Al₇Cr (No. 225), neutral Heᵢ defect, supercell of 32 atoms / DFT (PBEsol) / DOS near EF (about ±0.4 eV) 0.484 states/eV per atom / electron spin polarization in an energy window around EF 1.11 % / net μ_spin per cell 6.691 μB / maximum spin magnetic moment on a single atom 2.637 μB
Cu₂MgSrSi₂ (No. 12) / DFT (PBEsol) / DOS near EF (about ±0.4 eV) 0.398 states/eV per atom
IrBaGe (No. 198) / rev-vdW-DF2 (remark: doubtful: it includes the strain energy of another functional's geometry) / formation energy per atom -0.58 eV atom⁻¹
Co2Al (Cmmm) / PET-OMat-S (machine-learned potential) / bulk elastic modulus 170 GPa